DFT results

Crystal & Symmetry & Theory & Bulk modulus [GPa] \\
\hline
GaZr4N4 & Cmcm, No. 63 & r2SCAN & 195 \\
RbLiSc2O4 & P6_3/mmc, No. 194 & r²SCAN+rVV10 & 114 \\
ZnSbO3F & Cm, No. 8 & r²SCAN+rVV10 & 170 \\
RuSn & P213 & r2SCAN & 168 \\